Ni$_3$BaSi (P4/nmm, no. 129), on the lattice of BaAu3Si
functional: r2SCAN+rVV10
magnetic moment: 0.41 μB/atom

Mn$_2$Sr$_2$OSe$_2$F$_2$ (I4/mmm, no. 139), spins ferromagnetic
functional: BEEF-vdW
remark: doubtful: it includes the strain energy of another functional's geometry
formation energy from the elements: -2.20 eV/atom

AlIrTiBe (F$\bar{4}$3m, no. 216)
functional: GGA-PBEsol
remark: without LO-TO splitting
top zone-centre optical mode: 404 cm^-1

Mg$_2$SbAs$_3$ (Cmc2$_1$, no. 36)
functional: PBEsol+D3(BJ)
conduction-band effective mass: 0.37 m_0

Hf$_5$C$_4$O (R$\bar{3}$m, no. 166)
functional: SOGGA
DOS within ~0.2 eV of E$_F$: 0.266 states/eV per atom

CdPt$_2$Cr (P4/mmm, no. 123)
functional: GGA-PBEsol
volume: 15.1 Å³ per atom

CuPd$_2$Hf (I4/mmm, no. 139)
functional: r2SCAN meta-GGA
cell parameter a: 3.962 angstrom
lattice parameter c: 7.755 angstrom
ρ: 12.41 g/cm^3
mean NN distance: 2.772 angstrom
shortest Pd nearest-neighbor distance: 2.772 angstrom

GaMo$_3$C$_2$ (P6$_3$/mmc, no. 194)
functional: RPA@r2SCAN
formation energy from the elements: -0.05 eV/atom

AlYCO (R$\bar{3}$m, no. 166)
functional: r2SCAN meta-GGA
volume: 13.4 Å³ per atom

PbOsTi (Cmcm, no. 63)
functional: GGA-PBEsol
ρ: 14.23 g/cm^3
mean NN distance: 2.714 angstrom
cell parameter a: 4.640 angstrom
cell length b: 8.051 angstrom
lattice parameter c: 5.563 angstrom
⟨d⟩ from the Os site to its 11 NNs: 2.885 angstrom

TaNbPd4 (Cmmm), -1% biaxial strain in the (001) plane
functional: MACE-MPA-0 (machine-learned potential)
volume: 16.1 Å³ per atom

Ga$_6$ZrMg (Cm, no. 8)
functional: PET-OMAD-S (machine-learned potential)
formation energy from the elements: -0.30 eV/atom

SnCdSb$_2$ (Amm2, no. 38)
functional: r2SCAN meta-GGA
theoretical band-gap energy: 0.00 eV

VHf$_4$S$_8$Te$_2$ (P3m1, no. 156)
functional: rVV10
theoretical band-gap energy: 0.00 eV

MnMg$_2$IBr$_5$ (Cm, no. 8), no spin
functional: rVV10
total energy relative to the ferromagnetically initialized calculation: 2075 meV per Mn atom

FeGe$_2$C$_6$P$_6$ (P$\bar{3}$1m, no. 162)
functional: r2SCAN+rVV10
B$_0$: 32 GPa

SnCuNi$_4$ (C2/m, no. 12)
functional: r2SCAN meta-GGA
remark: doubtful: it includes the strain energy of another functional's geometry
formation energy from the elements: -0.02 eV/atom

NbAgS$_3$ (P2$_1$/m, no. 11)
functional: r2SCAN+D3(BJ)
median optical transition energy: 2.544 eV

Cu$_4$RuTa (F$\bar{4}$3m, no. 216)
functional: GGA-PBEsol
remark: without LO-TO splitting
top zone-centre optical mode: 405 cm^-1

PtNi$_5$Co$_4$ (Amm2, no. 38), +1.8% shear strain between [100] and [001]
functional: r2SCAN meta-GGA
DOS within ~0.2 eV of E$_F$: 0.787 states/eV per atom
spin polarization near E$_F$: -63.54 %
maximum local spin moment: 2.021 μB
strain energy per atom: 1.533 meV atom⁻¹
tangential stress: 2.435 GPa

NbAu (P4/mmm)
functional: HSE06 hybrid DFT
DOS within ~0.2 eV of E$_F$: 0.585 states/eV per atom
average Fermi velocity: 6.923 10⁵ m/s

ZnHgSeTe (Pmn2$_1$, no. 31), -0.5% uniaxial strain along [100]
functional: Stillinger-Weber (force field)
strain energy per atom: 0.102 meV atom⁻¹
uniaxial tensile stress (negative in compression): -0.231 GPa

Sc$_4$CdSb$_4$Se (R3m, no. 160)
functional: HSE06 hybrid DFT
theoretical band-gap energy: 1.89 eV

Al$_2$Ga$_2$NAs$_3$ (P$\bar{4}$m2, no. 115)
functional: DFT-LDA
theoretical minimum direct band gap: 0.399 eV

Co$_2$Pt$_3$Mo$_3$ (Pmm2, no. 25)
functional: optPBE-vdW
magnetic moment: 0.35 μB/atom

L21 Co$_2$MnGe, +3% biaxial strain in the (001) plane, other dimensions held
functional: HSE06 hybrid DFT
remark: doubtful
strain energy per atom: 2.468 meV atom⁻¹
average in-plane stress (tensile positive): 2.730 GPa

ZnZrMg (P4/nmm, no. 129), on the lattice of MgZrAg
functional: PET-OMat-S (machine-learned potential)
B$_0$: 49 GPa

TiPtCo2 (P21/m)
functional: r2SCAN meta-GGA
magnetic moment: 0.68 μB/atom

SnCdPb$_2$Se$_4$ (R3m, no. 160)
functional: PET-MAD-S 1.6 (machine-learned potential)
B$_0$: 52 GPa

IrSrBa$_2$O$_6$ (Fm$\bar{3}$m, no. 225)
functional: GAM
maximum local spin moment: 1.557 μB

tetragonal pentaerythritol (C$_5$H$_{12}$O$_4$), at 2 GPa
functional: rVV10
orientationally averaged effective hole mass (harmonic average): 2.448 m_0

8H-ZnS (P63mc), started as P63mc
functional: GGA-PBEsol
formation energy from the elements: -0.81 eV/atom
experiment: ZnS (zinc blende, F-43m): formation enthalpy -1.07 eV/atom (298 K)